First-principles data

| formula | symmetry | system | method | remark | result |
|---|---|---|---|---|---|
| monoclinic Th$_{2}$TaNbN$_{6}$ | P2$_{1}$/c, #14 | - | HSE06 | - | calculated band gap 1.32 eV |
| NaYSn2Cl8 | P2/m | - | r2SCAN+rVV10 | - | nearest neighbours (Y–Cl) 2.62 Å; nearest neighbours (Sn–Cl) 2.71 Å; nearest neighbours (Na–Cl) 2.78 Å |
| orthorhombic Sc$_{4}$Co$_{3}$Ir | Pmmm, #47 | recoil-free γ-ray resonance absorption by iridium-193 | r²SCAN | - | isomer shift against Ir metal (Ir) 1.72 mm/s |
| Sr3Ga2Ge4 | C2/m | - | r²SCAN | - | elastic constant (C44) 30.8 GPa; elastic constant (C55) 31.1 GPa; elastic constant (C66) 42.5 GPa; elastic constant (C15) 1.8 GPa; elastic constant (C25) -5.7 GPa; elastic constant (C35) -5.6 GPa |
| monoclinic Ga(HF$_{2}$)F$_{2}$ | C2/c, #15 | - | HSE06 | - | calculated least direct gap 8.17 eV; calculated band gap with spin-orbit coupling 8.17 eV |
| V2W3Al | C2/m | - | r²SCAN | - | colour CIELAB (L*) 79; colour CIELAB (a*) 2; colour CIELAB (b*) 2; colour CIELAB (C*) 3 |
| monoclinic Y$_{4}$Pt$_{2}$O | P2$_{1}$/m, #11 | - | r²SCAN | - | colour CIELAB (L*) 74; colour CIELAB (a*) 4; colour CIELAB (b*) 16; colour CIELAB (C*) 17 |
| orthorhombic ordered LaIn$_{1.5}$Al$_{0.5}$ | Fmmm, #69 | - | r²SCAN | - | mean Bader basin volume (La) 25.3 Å³; mean Bader basin volume (In) 30.7 Å³; mean Bader basin volume (Al) 21.7 Å³ |
| triclinic C$_{11}$H$_{8}$Cl$_{4}$N$_{3}$ORe | P-1, #2 | - | r2SCAN+rVV10 shifted to the HSE06 gap | - | refractive index at 589 nm (at 26° from a) 1.90; refractive index at 589 nm (at 46° from c) 2.76; refractive index at 589 nm (at 26° from b) 2.92 |
| linarite (PbCu(SO$_{4}$)(OH)$_{2}$) | - | - | r2SCAN+U+rVV10 | - | magnetic moment 0.09 μB/atom |
| tetragonal FrW$_{2}$O$_{6}$ | I4$_{1}$/amd, #141 | - | r2SCAN+U | - | calculated band gap with spin-orbit coupling 0.00 eV |
| hexagonal Ba$_{2}$Mg$_{2}$Sb$_{2}$O | P6$_{3}$/mmc, #194 | - | r2SCAN+rVV10 | - | mean Bader charge (Ba) 1.36 e; mean Bader charge (Mg) 1.58 e; mean Bader charge (Sb) -2.12 e; mean Bader charge (O) -1.65 e |
| tetragonal Sc$_{2}$MgMnC | P4/mmm, #123 | - | r²SCAN | - | bulk modulus 90 GPa |
| cubic U(BH$_{4}$)$_{3}$ | Fm-3c, #226 | - | r²SCAN | - | magnetisation 0.19 T |
| K2Fe(AsO4)2 | P-3 | - | HSE06 | - | calculated band gap 1.66 eV |
| tetragonal Li$_{2}$TlHgF$_{8}$ | I-4m2, #119 | - | r²SCAN | - | nearest neighbours (Li–F) 1.83 Å; nearest neighbours (Hg–F) 2.11 Å; nearest neighbours (Tl–F) 2.13 Å |
| tetragonal BaTcO$_{4}$ | I4$_{1}$/a, #88 | - | r²SCAN | - | magnetic moment 0.00 μB/atom |
| orthorhombic LaCrN$_{2}$ | Cmce, #64 | - | r²SCAN | - | field gradient Vzz (La) -17.3 ×10²¹ V/m²; field gradient's asymmetry (La) 0.39; quadrupole coupling size (La) 86.1 MHz; highest NQR line (La) 18.2 MHz; field gradient Vzz (Cr) -5.10 ×10²¹ V/m²; field gradient's asymmetry (Cr) 0.22 |
| Cs2AmCl6 | I4/mmm | - | r2SCAN+rVV10 shifted to the HSE06 gap | - | refractive index at long wavelengths 1.87; electronic permittivity 3.49; refractive index at 589 nm 1.61; birefringence at long wavelengths 0.007; birefringence at 589 nm 0.169; onset of direct absorption at 1 per μm 1.86 eV |
| tetragonal MgCdSi$_{2}$P$_{4}$ | I-4, #82 | - | r2SCAN shifted to the HSE06 gap | - | refractive index at long wavelengths 2.90; electronic permittivity 8.41; refractive index at 589 nm 3.20; birefringence at long wavelengths 0.017; birefringence at 589 nm 0.005; onset of direct absorption at 1 per μm 2.66 eV |
| rhombohedral Rb$_{3}$Pa$_{3}$TiS$_{8}$ | R-3m, #166 | - | r2SCAN+rVV10 | - | sizes of spin moments (with spin-orbit coupling, Pa) 0.96 μB; sizes of spin moments (with spin-orbit coupling, Ti) 1.25 μB |
| tetragonal Sc$_{5}$NiZn$_{4}$ | P4/mmm, #123 | - | r²SCAN | - | unscreened plasma energy of free electrons 4.43 eV; least unscreened plasma energy over polarisations 4.03 eV; lowest plasmon 13.41 eV; sunlight absorbed by an opaque piece 47 %; daylight through a 10 nm film 33 %; width of hyperbolic range 0.00 eV |
| rhombohedral MnIn$_{2}$PaO$_{6}$ | R3, #146 | - | HSE06 | - | sizes of the largest moments within atomic spheres (Mn) 4.29 μB; sizes of the largest moments within atomic spheres (Pa) 0.77 μB |
| monoclinic Na$_{3}$ScRh$_{2}$O$_{6}$ | C2/m, #12 | - | r2SCAN+SOC | - | r2SCAN gap with the coupling 1.93 eV |
| Rb2S2 | P-62m | - | r2SCAN+rVV10 | - | bulk modulus 20 GPa |
| tetragonal Rb$_{2}$BaH$_{4}$ | I-42d, #122 | - | r2SCAN shifted to the HSE06 gap | - | onset of direct absorption at 1 per μm 3.95 eV; calculated onset above band gap 0.14 eV; onset of direct absorption at 10 per μm 4.16 eV; direct absorption at 589 nm 0.00 per μm; efficiency of an ideal solar cell 0.5 μm thick by direct absorption 0.0 % |
| tetragonal Ti$_{2}$TaZn$_{3}$ | P4/mmm, #123 | - | r²SCAN | - | electrons per atom (filled shells, Ti 3d) 3.2; band centre from the Fermi level (filled shells, Ti 3d) -1.49 eV; electrons per atom (filled shells, Ta 5d) 4.5; band centre from the Fermi level (filled shells, Ta 5d) -2.10 eV; electrons per atom (filled shells, Zn 3d) 9.9; band centre from the Fermi level (filled shells, Zn 3d) -7.29 eV |
| BaNi2Al2 | P4/nmm | - | r²SCAN | - | permittivity at 633 nm (ε1) -7.7; permittivity at 633 nm (ε2) 14 |
| ZrTiO4 | Cmmm | - | r²SCAN | - | hole mass (along b) 1.8 m_e; hole mass (along a) 1.9 m_e; hole mass (along c) 2.2 m_e |
| orthorhombic Ca$_{6}$PdAu$_{5}$ | Cmmm, #65 | - | r²SCAN | metallic, and in good metals electrons carry most of the heat | bulk over shear modulus 2.49; longitudinal sound speed 3.30 km/s; transverse sound speed 1.69 km/s; mean sound speed 1.89 km/s; Debye temperature 198 K; minimum lattice thermal conductivity 0.46 W/(m K) |
| BaVF5 | C2/c | - | HSE06 | - | calculated band gap 3.68 eV |
| cubic Ti$_{3}$Ni$_{20}$B$_{6}$ | Fm-3m, #225 | - | r²SCAN | - | mean Bader charge (Ti) 1.52 e; mean Bader charge (Ni) -0.13 e; mean Bader charge (B) -0.32 e |